Compound; Space group; Case; Method; Remark; Surface formation energy [J m⁻²]
Ta2Cr3Si; P63/mmc, hexagonal; (10-12) surface, spin-restricted; r2SCAN; -; 3.52
Ba2BiNbO6; R-3; (0001) surface; r²SCAN+rVV10; -; 0.83
1T-WS2; -; (0001) surface; r²SCAN+rVV10; -; 0.22
LaS5; Cmcm, orthorhombic; (023) surface; r²SCAN+D4; perhaps lowered by a distortion; 0.11
K2SnTe2; Cmc21, orthorhombic; (021) surface; r²SCAN+rVV10; -; 0.29
CaGaGe; P63/mmc, hexagonal; (11-28) surface; r2SCAN; -; 0.78
Zr3NbC4; Cmmm, orthorhombic; (201) surface; r2SCAN; -; 1.58
BaSr2Sn3O9; C2, monoclinic; (100) surface; r²SCAN+rVV10; -; 1.65
ZnIn2Se4; I-4; (103) surface; r²SCAN+rVV10; -; 0.66
Hf4CuSi4; C2/m, monoclinic; (112) surface; r2SCAN; -; 1.87
Cu2HfGa; P63/mmc, hexagonal; (10-12) surface; PBEsol; -; 2.08
KAuTe; P63/mmc; (11-22) surface; r²SCAN+rVV10; -; 0.40
Sr3Ga4O9; Cmm2, orthorhombic; (110) surface; r2SCAN; -; 1.28
ZnInGaSe4; I-4, tetragonal; (100) surface; r²SCAN+rVV10; -; 0.62
CdGeAsP; I212121, orthorhombic; (114) surface; r2SCAN; may be polar; 0.77
Sr2Nb2O7; Cmcm, orthorhombic; (010) surface; r2SCAN; -; 0.51
Mg3ZnSe4; P-43m, cubic; (110) surface; r²SCAN+rVV10; -; 0.61
CaCdSi2P4; I-4, tetragonal; (101) surface; r2SCAN; -; 0.75
La2MgNi9; R3m, rhombohedral; (01-12) surface; r2SCAN; -; 1.63
AgMg2InSe4; Cm, monoclinic; (11-1) surface; r²SCAN+rVV10; -; 0.50
In3Se4; I-42m, tetragonal; (110) surface; r²SCAN+rVV10; -; 0.29
Tl3AsS3; R3m, rhombohedral; (10-11) surface; r²SCAN+rVV10; -; 0.27
Cd4OSe3; P-43m, cubic; (100) surface; r2SCAN; -; 0.47
HfTiIr; Imma, orthorhombic; (101) surface; r2SCAN; -; 2.45